Computed values

VN(001)/P4mm-PbTiO₃(001)/VN(001) capacitor under short-circuit boundary conditions, 16 cation planes thick, ending in TiO2 below and PbO above, rock-salt VN strained to fit the film, abrupt single-domain model, polarized toward the top interface, at the interface that the polarization points toward / r2SCAN+rVV10 (remark: not checked against measurements; the electrode is strained by up to 5.3%) / areal density of Pb(film)–V(electrode) contacts: 6.6 per nm² / shortest distance from a film lead atom to an electrode vanadium atom: 2.90 angstrom / average Pb(film)–V(electrode) bond length: 2.90 angstrom